Calculated properties

r²SCAN gives GeSiTe2 [R3m] a cell volume per atom of 26.8 Å^3/atom.
DD-r2SCANH with spin-orbit coupling predicts that tetragonal Ir2SnTeTi2 [No. 122] has a computed energy gap of 1.25 eV.
r²SCAN gives a (111)-oriented surface of NaCl-type HfO a γ_surf of 0.01 J/m².
r²SCAN gives Pt14CuGe [C2/m] (no spin) a computed energy gap of 0.00 eV.
r²SCAN gives rhombohedral Ba7Cl2O15Ru4 [No. 166] a compression modulus of 69 GPa.
r²SCAN predicts that a (10-11)-oriented surface of rhombohedral LiMoO3 [No. 161] (remark: on the O side of (10−11), nearest to Mo and O) has a r2SCAN E_act for surface dissociation of NH3 (gas-phase initial state) of 0.00 eV, a NH3 dissociation barrier relative to the adsorbed molecule at the r2SCAN level of 1.05 eV, a r2SCAN TS energy for NH3 dissociation relative to the gas-phase molecule and clean surface of 0 eV and an E_FS(NH3 dissociation, adjacent fragments, r²SCAN) of -0.07 eV.
r²SCAN predicts that MgHf2N3 [P-3m1] has a shear elastic modulus of 158 GPa and a Young's modulus of 382 GPa.
r2SCAN+rVV10 gives tetragonal Al11As27Mg8Sn8 [No. 82] a cell volume per atom of 25.4 Å^3/atom.
r²SCAN predicts that Li2Zn6Al15TaO32 [R-3m] has a heat of formation of -2.88 eV per atom.
r²SCAN gives Ir3Si [Cmcm] a cell volume per atom of 14.6 Å^3/atom.
r2SCAN+rVV10 predicts that hexagonal ordered K0.5Na0.5F [No. 194] has a compression modulus of 45 GPa.
r²SCAN gives orthorhombic H2KO4V [No. 43] an electron self-trapping energy of 1.40 eV, an energy of the self-trapped electron level below the conduction band edge of 3.50 eV and a V-site electron polaron level below the conduction band edge of 3.50 eV.
r2SCAN+rVV10 gives CsNb16Si4Te16 [C2/m] a crystallographic density D_x of 6.30 g/cm^3, an energy relative to competing phases of -27 meV per atom, a cohesive energy of 5.31 eV per atom and a density of states at the Fermi energy of 0.12 per eV per atom.
HSE06 predicts that orthorhombic InO6Tl3 [No. 73] has a cell volume per atom of 14.2 Å^3/atom.
HSE06 gives tetragonal AlAs4BIn2 [No. 82] a heat of formation of -0.25 eV per atom.
r²SCAN gives a (101)-oriented surface of monoclinic Al2Ir3Li2Os3Sn3Ta5 [No. 5] a γ_surf of 2.24 J/m².
RPBE predicts that orthorhombic CoPW [No. 62] (slab: large) (remark: +1.09 eV on another face) has a RPBE ΔE_ads(*C) of 2.27 eV.
r²SCAN gives cubic N6Ni6Pt12Ti13 [No. 221] a crystallographic density D_x of 11.68 g/cm^3, a cohesive energy of 6.07 eV per atom and a density of states at the Fermi energy of 0.452 per eV per atom.
HSE06 predicts that orthorhombic AsInSeZn [No. 31] has a computed min. direct gap of 1.03 eV and a bandgap calculated with spin–orbit coupling (SOC) of 0.98 eV.
r²SCAN gives rhombohedral NbO3Rb [No. 160] a computed min. direct gap of 3.86 eV.
Experiment gives CuITe2 (P21/c) an optical gap of 1.2 eV (single crystal, 298 K, spectral reflectance). DD-r2SCANH with spin-orbit coupling gives monoclinic CuITe2 [No. 14] a computed energy gap of 1.34 eV.
RPBE gives a (32-1)-oriented surface of monoclinic Au15Cu2In2Nb [No. 12] a RPBE ΔE_ads(*H) of -0.03 eV.
r2SCAN+U gives rhombohedral Cu3GeNb3O11 [No. 167] a cell volume per atom of 11.2 Å^3/atom.
r2SCAN+rVV10 gives CsH2S3 [P1] a heat of formation of -0.51 eV per atom.